We ran HSE on the (C<sub>O</sub> + Mg<sub>Hf</sub>) complex in polar orthorhombic HfO<sub>2</sub> (Pca2<sub>1</sub>) (charge +1, spin 1/2, on the O site with 3 Hf at a mean 2.10 Å, about C1 symmetry, nucleus: C with 2 O at 1.39 to 1.41 Å, 1 Mg at 2.22 Å and 1 Hf at 2.26 Å, part of the defect and with the most spin) (remark: the electron may be partly the host's own) and found that its isotropic ¹³C hyperfine coupling a is 74.6 MHz, its axial ¹³C hyperfine coupling b (A∥ = a + 2b) is 62.7 MHz, its net spin on the atom (in its Voronoi cell) is 0.579 electrons, its net s spin on the atom (in its PAW sphere) is 0.021 electrons and its net p spin on the atom (in its PAW sphere) is 0.311 electrons.
We ran r²SCAN on an O atom (bonded to 1 In and 2 Ga; 2.79 Å from the defect) at two interstitial H from a split H2 (charge 0; as one H on metal and a hydroxyl; the metals nearest to either H are In at 1.9 Å, Zn at 2.4 Å, Zn at 2.4 Å, Zn at 2.5 Å and Zn at 2.5 Å) in a-InGaZnO (In:Ga:Zn = 2:1:2) (remark: such values missed their lab check; a learned potential made the glass; the sign means little, as η is near 1) and found that its quadrupole coupling C_Q of ¹⁷O is 4.95 MHz and its field-gradient asymmetry η is 0.97.
We ran detailed balance with unit sticking on rev-vdW-DF2 on CH2CHCCH adsorbed on Ir(100) (remark: this method missed its lab check on binding energies) and found that its log10 of the desorption rate constant in s⁻¹ (200 °C) is -28.2, its log10 of the desorption rate constant in s⁻¹ (300 °C) is -19.9 and its log10 of the desorption rate constant in s⁻¹ (400 °C) is -14.1.
We ran HSE on indium substituting for hafnium near the interface of amorphous HfO<sub>2</sub> on amorphous In<sub>3</sub>GaZn<sub>2</sub>O<sub>8</sub> (5.7 Å deep in the a-HfO<sub>2</sub> layer measured from interface 1, bonded to 6 O) (remark: one site in one model) and found that its net spin moment (charge state 0) is 1 μB, its length of the In atom's shortest bond, to O (charge state 0) is 2.081 Å, its intrinsic atomic orbital (IAO) charge of the In atom (charge state 0) is 1.16 e and its largest Hirshfeld spin of one atom, on O (charge state 0) is 0.82 μB.
We ran HSE06+D3(BJ)//r2SCAN+rVV10 on Ti_2 on clean β-Si<sub>3</sub>N<sub>4</sub>(0001) (most stable isomer identified, with any surface reaction) (remark: the same calculation in r2SCAN+rVV10 missed its lab check; it reacts with the surface, and a lower structure may well be missing; the surface is metastable, as it has a lower form) and found that its binding energy per atom against isolated adatoms (positive if bound) is -0.29 eV.
We ran PBEsol on HSE06 geometries on the (N<sub>C</sub> + S<sub>C</sub>) complex in diamond (C) (charge 0, spin 1/2, about Cs symmetry, nucleus: S with 3 C at 1.67 to 1.77 Å, part of the defect and with the most spin) (remark: this charge is never the stable one; the isotropic part lacks core polarization) and found that its isotropic ³³S hyperfine coupling a is 2.52 MHz and its axial ³³S hyperfine coupling b (A∥ = a + 2b) is 17.3 MHz.
We ran r2SCAN+rVV10 on an orthorhombic (Pca2_1) Hf<sub>0.5</sub>Zr<sub>0.5</sub>O<sub>2</sub>(001) ferroelectric capacitor with Mo(110) electrodes at zero bias (8 cation planes thick, ordered alloy, bcc Mo strained to fit the film, abrupt single-domain model, polarization counted from cubic fluorite, polarized from bottom to top, with one added O atom in the top electrode, one per 79 Å², neutral cell) (remark: not checked against measurements) and found that its formation energy of the added O (relative to O2 at 0 K, uncorrected) is -2.08 eV, its number of electrons that the defect gives the bottom electrode's own atoms (Bader) is -0.02, its number of electrons that the defect gives the top electrode's own atoms (Bader) is -1.17, its Bader charge of the added O is -1.14 e and its depth of the added O past the electrode's first metal plane is 1.05 Å.
When the (Be<sub>Si</sub> + N<sub>C</sub>) complex in 4H-SiC (4H polytype, charge 0, spin 1/2, on the hexagonal site of C and the hexagonal site of Si, about Cs symmetry, nucleus: C with 3 Si at 1.86 Å, with the most spin) is calculated with HSE, the principal ¹³C hyperfine value (smallest in size) is 14.4 MHz, the principal ¹³C hyperfine value (middle in size) is 14.5 MHz, the principal ¹³C hyperfine value (largest in size) is 158 MHz and the core-polarization part of the isotropic ¹³C hyperfine coupling is -54.8 MHz.
When the wet-etch step in which aqueous OH⁻ breaks the Si-N bond of the SiBN cluster model SiF<sub>3</sub>-NHBH<sub>2</sub> (with 3 extra explicit water molecules and 1 M etchant, via an associative route) is calculated with ωB97M-V/SMD//B3LYP-D4 (remark: this method missed its lab check; ωB97M-V's Si-N barriers are far below those from measured etch rates), the Gibbs energy barrier at 25 °C (largest rise from the reactants or any minimum reached first) is 98.8 kJ/mol and the log10 of the Eyring rate per bond in s⁻¹ (25 °C, 1 mol/L of etchant) is -4.5.
We ran LAK on r2SCAN geometries on a Ga atom (bonded to 4 O at 1.83 to 1.85 Å) in amorphous In-Ga-Zn oxide (In:Ga:Zn = 3:1:1) (defect-free, quenched sample 5) (remark: such values missed their lab check; a learned potential made the glass) and found that its quadrupole coupling C_Q of ⁷¹Ga is -7.4 MHz.
We ran optB86b-vdW on r2SCAN geometries on rhodium diffusion via vacancies in RhSi (Pnma) (host-atom diffusion, axes with c > a > b, element-rich limits at μ<sub>i</sub> = μ<sub>i</sub>(pure element) or where a vacancy formation energy reaches zero, other compounds neglected) (remark: the same calculation in r2SCAN missed its lab check; diffusion in real samples may be far faster) and found that its activation energy of diffusion with equilibrium vacancies (Rh-rich) is 5.40 eV and its activation energy of diffusion with equilibrium vacancies (Si-rich) is 3.83 eV.
When a large monolayer-high island on the (0001) surface of Co (P6<sub>3</sub>/mmc) (unreconstructed, 0 K equilibrium island shape from close-packed A- and B-type steps taken in turn and the open step running along [1-100]) is calculated with LDA on rescaled PBEsol geometries (remark: the same calculation in r2SCAN+rVV10 missed its lab check), the ratio of the island's greatest width to its least is 1.11, the share of the island's perimeter (taken by the close-packed steps (A and B in turn)) is 87 % and the share of the island's perimeter (taken by the open step along [1-100]) is 13 %.